Calculated properties

| Compound | System | Method | Remark | Result |
|---|---|---|---|---|
| Mn in place of Ti at the head-to-tail 90° domain wall on (101) in tetragonal PbTiO3 | charge 0, defect at (0.5, 0.5, 0.5) of the non-polar parent's cell, one defect per 89 Å² of wall | r2SCAN+rVV10 | not checked against measurements | defect-to-DW binding energy (positive means attraction) 0.072 eV; magnitude of the defect energy difference between the two domains 0.000 eV |
| the gas-phase ion-pair formation e⁻ + Si(OMe)3(StBu) → Si(OMe)3⁺ + StBu⁻ + e⁻ | - | r2SCAN-D4//ωB97X-D3(BJ) | not checked against measurements | E_th (thermochemical, 0 K) 8.11 eV |
| dissociative attachment process e + C3F6 → F + CF3CFCF⁻ in the gas phase | parent molecule: hexafluoropropene | PBE0-D3(BJ)//ωB97X-D3(BJ) | not checked against measurements | E_th (thermochemical, 0 K) 2.78 eV |
| low-density non-crystalline InGaZnO4 (mass density 5.53 g/cm³) | O atom (bonded to 2 In and 2 Zn at 2.00 to 2.35 Å), defect-free, quenched sample 1 | LAK on r2SCAN geometries | such values missed their lab check; a learned potential made the glass; the sign means little, as η is near 1 | ¹⁷O quadrupolar coupling constant C_Q -2.00 MHz |
| clean Mo(110) | surface Mo atom (bonded to 10 Mo, and to Cl of the adsorbate; 0.1 Å above the adsorbate-free surface's top heavy atom; one of 3 alike) beside reacted ClF3 (split into Cl (on Mo) and 3 × F (on Mo)), coverage 0.89 per nm² | RPBE ΔSCF on r2SCAN+rVV10 geometries | its lab check passed, but had no case like this; other products may be lower | Mo 3d5/2 core-level binding energy relative to E_F (calibrated against one experimental peak) 227.74 eV; E_B(Mo 3d5/2) − E_B(substrate Mo 3d5/2) -0.16 eV |
| the second transition state in the aqueous cleavage of the Si-Si bond of Si(SiH3)(SnH3)(OH)-SiH3 (a cluster model of SiGeSn) by water | 3 further explicit waters, in pure water, direct path with no adduct; at this point: 2 H transfers | B3LYP-D4/C-PCM | - | Si–Si(leaving group) distance 3.669 Å; abs(ν_imag) 100 cm⁻¹ |
| a free-standing (111) film of 2 cation layers cut from polar orthorhombic (Pca21) ZrO2 | polar axis c, with 1 × (OH⁻ added on the positive face and H⁺ added on the negative face) per 46 Å² cell | r2SCAN+rVV10 | not checked against measurements | mean QTAIM charge of the cations in cation plane 1 from the surface at the positive end of the polarization 2.66 e; mean QTAIM charge of the cations in cation plane 2 from the surface at the positive end of the polarization 2.65 e |
| ring-C6 adsorbed on Al-terminated θ-CuAl2(001) | ring-C6: a ring of bare carbon atoms | rev-vdW-DF2 | the surface itself rearranges | shortest interfacial C–Al bond, adsorbate C to surface Al 1.98 Å; shortest interfacial C–Cu bond, adsorbate C to surface Cu 2.19 Å; maximum C–C bond distance in the adsorbate 1.47 Å |